formula  space group  system  functional  remark  result
Si₄GeC₃  P-43m, No. 215  neutral Geᵢ, 32-atom supercell, referenced to the pure elements  PBE  -  formation enthalpy 2.97 eV
InGaSSe  P3m1  sheet, 1 layer  PBE+D3(BJ)  -  valence band maximum below the vacuum level 5.83 eV
MnFeCoNi₅  P4/mmm, No. 123  neutral V_Ni (next to 2 Co, 2 Fe, 2 Mn and 6 Ni), 32-atom supercell, referenced to the pure elements  MACE-MPA-0 (machine-learned potential)  -  formation enthalpy 1.82 eV
Na₆I₅Cl  C2/m, No. 12  -  SevenNet-0 (machine-learned potential)  -  K_0 15 GPa
NiPt  C2/m, No. 12  -  MEAM (force field)  -  V/N 13.0 Å3/atom
SrGa2Al2  C2/m  (010) surface, 8.8 Å film  PBE  doubtful: it includes the strain energy of another functional's geometry  surface formation energy 0.71 J/m^2
ZrTa₄C₅  C2/m, No. 12  Ti_Ta (site 2 of 2), 1/12 substitution  PBEsol  -  substitution energy -0.73 eV
Al₂InGaO₆  R3, No. 146  -  GW (G₀W₀@PBE)  -  calculated electronic band gap 5.35 eV